{"compound": "RbKTl2I8", "space_group": "I-4", "method": "r2SCAN+rVV10", "nearest neighbours (Tl–I) [Å]": 2.81, "nearest neighbours (K–I) [Å]": 3.56, "nearest neighbours (Rb–I) [Å]": 3.62}